{"formula": "H8Si12C4O23F2", "sg": "P1, triclinic", "xc": "G0W0 with the Bethe-Salpeter equation (from r2SCAN)", "calculated optical gap E_opt from G_0W_0 plus the Bethe-Salpeter equation [eV]": 7.45, "lowest G₀W₀-BSE excitation energy at Q = 0 [eV]": 7.49, "calculated exciton binding energy included in the optical gap [eV]": 0.66}
{"formula": "cubic Na2WO4", "xc": "G0W0 with the Bethe-Salpeter equation (from r2SCAN)", "calculated optical gap E_opt from G_0W_0 plus the Bethe-Salpeter equation [eV]": 5.87, "lowest G₀W₀-BSE excitation energy at Q = 0 [eV]": 5.87, "calculated exciton binding energy included in the optical gap [eV]": 1.99}
{"formula": "BaPbTi2O6", "sg": "I4mm, tetragonal", "xc": "G0W0 with the Bethe-Salpeter equation (from r2SCAN)", "remark": "estimated for the indirect exciton, with the direct one at 3.35 eV", "calculated optical gap E_opt from G_0W_0 plus the Bethe-Salpeter equation [eV]": 3.27}
{"formula": "HfV2MoO10", "sg": "Pmn2_1, orthorhombic", "xc": "G0W0 with the Bethe-Salpeter equation (from r2SCAN)", "remark": "estimated for the indirect exciton, with the direct one at 3.05 eV", "calculated optical gap E_opt from G_0W_0 plus the Bethe-Salpeter equation [eV]": 2.97}